pyrite-type OsS2 (Pa-3)
functional: PET-OMat-S (machine-learned potential)
remark: without LO-TO splitting
highest optical phonon frequency at Γ: 446 1/cm